First-principles data

Within WC, Cu$_3$Sn (P6$_3$/mmc) (at 3 GPa) (remark: doubtful: it includes the strain energy of another functional's geometry) is found to have an enthalpy difference with respect to the Pmmn structure of -2.390 meV atom⁻¹.